Computed values

| Compound | Space group | Case | Theory | Remark | Result | measured |
|---|---|---|---|---|---|---|
| InN$_6$Sc$_4$Y | C2/m, No. 12 | +1.6% biaxial strain parallel to (001) | r²SCAN | - | reciprocal of the direction-averaged inverse hole effective mass 0.495 m_0; elastic strain energy 8.185 meV atom⁻¹; average in-plane normal stress (+ tensile, − compressive) 6.833 GPa | - |
| rutile germania | - | - | WC | - | reciprocal of the direction-averaged inverse hole effective mass 1.298 m_0 | - |
| Mo$_2$S$_6$W | P3m1, No. 156 | uniaxial strain ∥ [11$\bar{2}$0]: -2% | GFN1-xTB (tight binding) | doubtful: it relaxed to a cell whose proportions differ from the given one's by over 8% | reciprocal of the direction-averaged inverse hole effective mass 0.804 m_0; elastic strain energy 3.599 meV atom⁻¹; uniaxial tensile stress (negative in compression) -3.424 GPa | - |
| Cd$_3$Mg$_4$O$_7$ | Imm2, No. 44 | - | r²SCAN | - | reciprocal of the direction-averaged inverse hole effective mass 1.502 m_0 | - |
| PZO | P4mm, No. 99 | - | PBEsol | - | reciprocal of the direction-averaged inverse hole effective mass 0.565 m_0 | - |
| BaAl2ZrO6 | R32 | at 3 GPa | PBE | - | reciprocal of the direction-averaged inverse hole effective mass 1.047 m_0 | - |
| B3ScAl2N6 | P31m | - | PBEsol | doubtful | reciprocal of the direction-averaged inverse hole effective mass 2.823 m_0 | - |
| WMoSe4 | - | sheet | optB88-vdW | - | reciprocal of the direction-averaged inverse hole effective mass 0.556 m_0 | - |
| 6H-silicon carbide | - | +4.5% biaxial strain in (0001), no Poisson relaxation | WC | - | reciprocal of the direction-averaged inverse hole effective mass 0.509 m_0 | unstrained SiC (6H, P63mc): hole mass = 1 m_e (single overall value) |
| AlGaN$_8$Y$_6$ | C2/m, No. 12 | - | LDA | - | reciprocal of the direction-averaged inverse hole effective mass 0.449 m_0 | - |
| Cl$_6$LiRbSn$_2$ | P4/mmm, No. 123 | P = 3 GPa | PBE | - | reciprocal of the direction-averaged inverse hole effective mass 0.059 m_0 | - |
| Hf$_3$N$_8$Si$_3$ | R3, No. 146 | uniaxial strain ∥ [0001]: +2.25% | GLLB-SC | - | reciprocal of the direction-averaged inverse hole effective mass 2.418 m_0 | - |